Computed values

crystal, method, remark, activation energy from the adsorbed reactant [eV]
CHCHO* dissociation to C2H2* + O* at the (111) surface of iridium, r²SCAN+rVV10//rev-vdW-DF2, the same calculation in rev-vdW-DF2 missed its lab check, 1.46